Crystal; Space group; Theory; Lowest optical phonon frequency [cm^-1]; Highest optical phonon frequency for q → 0 including the nonanalytic term [cm^-1]; in-phase vibration frequency of K and its periodic replicas [cm^-1]
hexagonal ZnKSb; P63/mmc, hexagonal; r2SCAN+rVV10; 42; 229; 106.9